Computed values

huntite-type NdFe3(BO3)4
functional: r2SCAN+U
Λ50 (r2SCAN+U phonon BTE, 300 K): 8.9 nm
four-phonon scattering fraction for heat-carrying modes at 300 K from the Boltzmann transport equation with r2SCAN+U: 17.2 %

LuCrO4 in I41/amd
functional: r2SCAN+U with the gap of HSE06, with independent particles
optical constant k of the film at 193 nm: 0.72
index of refraction of the film at 193 nm: 2.57

Li5Ti8O16 in P1
functional: DFT (r2SCAN)
net magnetization: 0.00 μB per atom

Hg4TeSe3 in Pmn21
functional: r2SCAN+rVV10
photon-energy span of the hyperbolic band: 0.00 eV
chroma C*: 4
CIE 1976 lightness (L*): 63
a*: 2
CIELAB b*: -3
solar absorptance of a flat surface: 69 %